Compound  Space group  Theory  Volume [Å³/atom]
Nb1 O4 P1  #65  DFT-r2SCAN  9